Compound & Space group & Case & Functional & Electron affinity [eV] \\
\hline
InGaPSb(100) & Pmm2, No. 25 & 14.7 Å film & r2SCAN & 4.17 \\
AlNbO$_4$(110) & I4$_1$md, No. 109 & 9.1 Å film & HSE06 & 4.64 \\
Gd$_2$ZrO$_5$(001) & Cmcm, No. 63 & 5.4 Å film & PBEsol & 1.51 \\
Mg3S2Se & Immm & (010) surface, 10.6 Å film & HISS & 2.30 \\
Sn2ZrF8 & C2/m & sheet, 2 layers & r2SCAN+rVV10 & 2.21 \\
Fe2P2O7 & P21/c & (010) surface, 4.9 Å film & r2SCAN+rVV10 & 3.87 \\
HgSnS & P3m1 & (11-20) surface, 5.9 Å film & PBEsol & 3.74 \\
Ga$_5$AlN$_3$Sb$_3$(010) & Cm, No. 8 & 16.7 Å film & r2SCAN+D3(BJ)+SOC & 4.02 \\
InGa2P3 & C2/m & (100) surface, 6.0 Å film & r2SCAN+D3(BJ) & 3.99 \\
CdHg2SeTe2 & Imm2 & (100) surface, 4.5 Å film & r2SCAN & 4.02 \\
BeHg$_2$Te$_3$(100) & Cmc2$_1$, No. 36 & 13.1 Å film & LDA & 4.23 \\
Cd$_4$ZnO$_5$(11$\bar{2}$0) & R3m, No. 160 & 7.0 Å film & GAM & 4.82 \\
CsK$_2$AsO$_4$(100) & I$\bar{4}$2m, No. 121 & 15.9 Å film & LDA & 2.35 \\
HgBiAs(11$\bar{2}$0) & R3m, No. 160 & 10.0 Å film & optB86b-vdW & 3.87 \\
FrCuO$_2$(100) & Cmcm, No. 63 & 11.0 Å film & PBEsol & 2.78 \\
CdZnS$_2$(100) & Pmn2$_1$, No. 31 & 7.9 Å film & MGGAC & 3.56 \\
BiIn$_2$GaS$_6$(010) & P2$_1$/m, No. 11 & 5.7 Å film & HSE06 & 4.11 \\
SnAs & R3m, No. 160 & atomically thin sheet, 1 layer & LDA & 4.11 \\
K$_2$OsBr$_6$(001) & C2/m, No. 12 & 11.9 Å film & r2SCAN & 5.00 \\
MgGa$_2$Te$_4$(101) & I$\bar{4}$2m, No. 121 & 10.7 Å film & HSE06 & 3.94 \\
Al2MoO6 & P42/mnm & (001) surface, 17.1 Å film & HSE06 & 3.59 \\
KLuO$_2$(11$\bar{2}$0) & P6$_3$/mmc, No. 194 & 8.4 Å film & optPBE-vdW & 1.79 \\
Rb$_5$Cl$_4$I(100) & C2/m, No. 12 & 20.5 Å film & vdW-DF2 & 1.98 \\
InGaBSb$_3$(100) & Imm2, No. 44 & 4.1 Å film & PBEsol & 4.01 \\
Hf$_2$TiS$_4$Se$_2$ & - & $\mathrm{Se_{S}}^{×}$ (next to 2 Hf and 1 Ti) in a sheet, 27-atom cell & HSEsol & 5.23 \\
BaGa$_3$(10$\bar{1}$1) & P6$_3$/mmc, No. 194 & 3.6 Å film & HSE06 & 3.51 \\
BaMgF$_4$(010) & Cmcm, No. 63 & 14.4 Å film & PBEsol & 1.60 \\
Cd$_4$AsSe$_2$I(100) & I$\bar{4}$2m, No. 121 & 6.2 Å film & PBEsol & 3.84 \\
Cu$_2$HfSe$_2$Te(110) & C2/m, No. 12 & 11.5 Å film & optB88-vdW & 4.52 \\
Pb$_2$STe(001) & C2/m, No. 12 & 21.5 Å film & r2SCAN & 3.48 \\
MgZn3Te4 & - & (11-20) film, about 11 Å thick, with S for the outermost Te & HISS & 2.86 \\
zinc-blende LiCl(110) & - & 7.7 Å film & HSE06 & 1.38 \\